crystal & case & method & remark & harmonic free energy of adsorption at 10 Pa and 200 °C [eV] & harmonic free energy of adsorption at 10 Pa and 300 °C [eV] & harmonic free energy of adsorption at 10 Pa and 400 °C [eV] \\
\hline
SiF$_{4}$ on Si-terminated h-MoSi$_{2}$(10-11) & - & optB88-vdW//rev-vdW-DF2 & the same calculation in rev-vdW-DF2 missed its lab check on binding energies & 0.78 & 0.99 & 1.19 \\
CH$_{3}$CCH/Ru(10-15) & - & RPBE//rev-vdW-DF2 & the same calculation in rev-vdW-DF2 missed its lab check on binding energies & -0.97 & -0.71 & -0.45 \\
CH4 adsorbed on Mo(321) & - & optB88-vdW//rev-vdW-DF2 & the same calculation in rev-vdW-DF2 missed its lab check on binding energies & 0.68 & 0.87 & 1.05 \\
adsorbed SiCl$_{2}$ on Co/Si-terminated CoSi$_{2}$(110) & - & optB88-vdW//rev-vdW-DF2 & the same calculation in rev-vdW-DF2 missed its lab check on binding energies & -0.85 & -0.60 & -0.35 \\
adsorbed HCHO on N/Ti-terminated TiN(100) & - & r2SCAN+rVV10//rev-vdW-DF2 & the same calculation in rev-vdW-DF2 missed its lab check on binding energies & -0.38 & -0.12 & 0.13 \\
CH$_{3}$CHCH$_{2}$/Co(0001) & - & r2SCAN+rVV10//rev-vdW-DF2 & the same calculation in rev-vdW-DF2 missed its lab check on binding energies & -0.07 & 0.20 & 0.47 \\
SiBr$_{3}$CH$_{3}$ on the Si/Ti-terminated C54 TiSi$_{2}$(131) surface (a < b < c setting) & - & rev-vdW-DF2 & this method missed its lab check on binding energies & 0.12 & 0.37 & 0.62 \\
PH$_{3}$/Rh(111) & - & rev-vdW-DF2 & this method missed its lab check on binding energies & -0.56 & -0.34 & -0.12 \\
Hacac* on Ir(211) & Hacac: acetylacetone (enol) & RPBE//rev-vdW-DF2 & the same calculation in rev-vdW-DF2 missed its lab check on binding energies & 0.67 & 0.97 & 1.27 \\
Al(CH3CH(CH2)CH3)2(EtCp) adsorbed on Al/Ir-terminated IrAl(110) & - & r2SCAN+rVV10//rev-vdW-DF2 & the same calculation in rev-vdW-DF2 missed its lab check on binding energies & -2.29 & -1.92 & -1.56 \\
CH$_{3}$NCH$_{2}$/θ-CuAl$_{2}$(001) (Al-terminated) & - & optB88-vdW//rev-vdW-DF2 & the same calculation in rev-vdW-DF2 missed its lab check on binding energies & -1.08 & -0.80 & -0.52 \\
CH2CNH adsorbed on Cu(111) & - & rev-vdW-DF2 & this method missed its lab check on binding energies & 0.58 & 0.85 & 1.13 \\
SiI3CH2CHCH2 adsorbed on Ni/Si-terminated NiSi(010) (axes b < a < c) & - & r2SCAN+rVV10//rev-vdW-DF2 & the same calculation in rev-vdW-DF2 missed its lab check on binding energies & -1.12 & -0.79 & -0.46 \\
Al(CH$_{3}$)F$_{2}$ adsorbed on the Al-terminated Al$_{3}$Ti(110) surface & - & rev-vdW-DF2 & this method missed its lab check on binding energies & -0.54 & -0.28 & -0.02 \\
cod adsorbed on Si-terminated PtSi(011) (axes b < a < c) & cod: 1,5-cyclooctadiene & r2SCAN+rVV10//rev-vdW-DF2 & the same calculation in rev-vdW-DF2 missed its lab check on binding energies & -0.89 & -0.60 & -0.32 \\
AlH2(Me-amd) adsorbed on Al/Rh-terminated RhAl(110) & Me-amd: N,N'-dimethylacetamidinate & optB88-vdW//rev-vdW-DF2 & the same calculation in rev-vdW-DF2 missed its lab check on binding energies & -1.92 & -1.65 & -1.38 \\